DFT results

Crystal & Space group & Functional & U 5f PDOS per atom integrated over occupied states & Normalized first moment of the occupied U 5f projected density of states about the VBM [eV] & Se 4p PDOS per atom integrated over occupied states & Normalized first moment of the occupied Se 4p projected density of states about the VBM [eV] \\
\hline
Mn2 Se6 Tl3 U1 & C2/m, monoclinic & r2SCAN+rVV10 & 2.9 & -1.15 & 4.6 & -2.68 \\